Calculated properties

vdW-DF-cx run on P3Ta2V (space group P-6, hexagonal) finished: density of states within about 0.2 eV of the Fermi energy = 0.501 states/eV per atom, isotropic shear modulus μ (Hill approximation) = 50.92 GPa, isotropic Young's modulus in the Voigt–Reuss–Hill (VRH) scheme = 137.8 GPa, elastic tensor component C11 = 199.2 GPa, elastic tensor component C12 = 139.4 GPa, elastic tensor component C13 = 114.4 GPa